We ran r²SCAN with HSE06 band edges on a Mg_i center in HgMg2S3 (Fdd2, No. 43) and found that its number of unpaired electrons in the +2 charge state is 0.00, its number of unpaired electrons in the +1 charge state is 1 and its number of unpaired electrons in the 0 charge state is 0.00.
When the (11-21) surface plane of AgIn3Rh2Y3 (P-62m, No. 189) (top layer 2 Rh, then 2 Y) is calculated with r²SCAN, the E_vac − EF is 3.7 eV.
We ran HSE on an Al_i center in corundum (Al2O3) and found that its (+/3+) CTL above the VBM is 6.53 eV and its (+/3+) CTL below the CBM is 1.56 eV.
We ran r²SCAN on the (001) surface plane of Ag2AsCuS4 (I-4, No. 82) (top layer Ag (out of AgCu), then 2 S and, on the other side, top layer Cu (out of AgCu), then 2 S) and found that its mean specific surface energy is 0.32 J/m2 and its isotropic part of the mean tensile surface stress is 0.2 N/m.
When an O_N center in alpha-Ge3N4 (6c site (0.0, 0.68, 0.04)) is calculated with r²SCAN with HSE06 band edges, the (-/+) CTL above the VBM is 3.16 eV and the (-/+) CTL below the CBM is 0.64 eV.
We ran r²SCAN on a dilute Ta solute in ErP (Fm-3m) (remark: it replaces Er) and found that its enthalpy of dissolution per solute atom at saturation is 1.01 eV and its volume change is -18.3 Å³ per solute atom.
When a neutral V_Zn center in pyrite-type S2Zn (Zn-rich regime) is calculated with r²SCAN, the formation energy of the unrelaxed defect is 2.65 eV and the total magnetic moment change ΔM is 0.0 μB.
When the (110) surface plane of BCu2GaSe4 (I-4, No. 82) (top layer Se, then CuGa, from the bulk band edges) is calculated with r²SCAN, the ionization potential is 5.1 eV.